Computed values

Calculations on a (113)-oriented surface of LiSr₂GaAs₂F₂ in P4̄m2 with r2SCAN meta-GGA (remark: may be polar) yield a surface energy of 0.79 J/m².